Computed values

formula  symmetry  case  theory  remark  result
YSO  Cmce, no. 64  -  MACE-MPA-0 (machine-learned potential)  -  Voigt–Reuss–Hill shear modulus 50.41 GPa; VRH Young's modulus 129.2 GPa; Poisson's ratio (Voigt–Reuss–Hill average) 0.281; longitudinal wave velocity of the polycrystalline aggregate 6.129 km/s; transverse acoustic velocity vT in polycrystalline form 3.382 km/s; θD^el 434.7 K
Ru6V5Mg(0 0 1) surface  Immm, no. 71  t_film = 6.3 Å  r2SCAN+rVV10  -  vacuum work function 4.99 eV
Sc5S2(0 0 1) surface  C2/c, no. 15  t_film = 15.5 Å  DFT-PBEsol  -  density of states within about 0.2 eV of the Fermi energy 1.158 states/eV per atom
Al2Ga3As5(1 0 0) surface  I-4m2, no. 119  t_film = 8.0 Å  DFT-PBEsol  -  IP 5.13 eV
Al5Ag4Ni  Pm, no. 6  neutral nickel-on-aluminum antisite defect (site 1 of 5), periodic cell with 40 atoms  DFT-PBEsol  -  avg. 1NN radial relaxation around the defect (+ outward, − inward) -0.073 Å; maximum atomic displacement in the host lattice 0.229 Å
Zn3Hg3SeTe5  Pm, no. 6  substitutional gallium impurity at the mercury site (site 3 of 3), 1-in-6 replacement  DFT-PBEsol  doubtful  substitutional energy 0.29 eV
TiKS2  R-3m, no. 166  -  DFT-PBEsol  -  density of states within about 0.4 eV of the Fermi energy 0.576 states/eV per atom
Al2Cu2Se2TeS  P1, no. 1  -  HSE12  -  direction-averaged hole mass mh (harmonic mean) 0.427 m0
NiFeAs  P-62m, no. 189  substitutional cobalt impurity at the nickel site, 1-in-9 replacement  MACE-MPA-0 (machine-learned potential)  not the ground state  substitutional energy -0.02 eV
BaSrMg4Ti4O14  Cm  -  DFT-r2SCAN  doubtful  electron band mass 1.26 m0
Mg3NiIn3Ge2  P31m  neutral Ge-on-Mg antisite, 27-atom cell, from the pure elements  DFT-r2SCAN  -  defect formation enthalpy ΔHf 1.14 eV
GaMnLa3Se7  P6_3, no. 173  neutral interstitial helium, periodic cell with 24 atoms  DFT-r2SCAN  not the ground state  net spin magnetization integrated over the cell 10 μ_B; maximum local spin moment 4.343 μ_B
NiTi3Zr3Sb2  P31m, no. 157  substitutional vanadium impurity at the titanium site, 1-in-9 replacement  DFT-r2SCAN  -  density of states within about 0.4 eV of the Fermi energy 0.878 states/eV per atom
LuPb2  I4/mmm  (100) surface, 5.8 Å film  DFT-r2SCAN  -  vacuum work function 3.14 eV
Ga3RuMg2  R-3m, no. 166  substitutional aluminum impurity at the gallium site, 1-in-12 replacement  r2SCAN+D3(BJ)  -  substitutional energy -0.09 eV
NbYSi  P4/nmm, no. 129  -  DFT-PBEsol  -  lowest optical-branch frequency at the BZ center (negative for an imaginary mode) 126.5 cm⁻¹